Simulation summary

Q: What does r2SCAN meta-GGA give for an O atom (bonded to 1 In, 1 Ga and 1 Zn; 3.22 Å from the defect) at interstitial H (charge +1; as a hydroxyl; nearest metals Zn at 2.4 Å, Ga at 2.5 Å, In at 2.8 Å, In at 2.9 Å and Zn at 2.9 Å) in a-InGaZnO₄ (remark: not checked against measurements; a learned potential made the glass; includes a lasting rearrangement of the glass; without the cell's charged background, about 0.2 eV higher per unit of positive charge; with the core hole its sign may differ)?
A: The initial-state O 1s binding energy relative to the average for oxygen in the defect-free film is 0.03 eV and the initial-state chemical shift of the O 1s XPS binding energy from the same atom's defect-free value is 0.15 eV.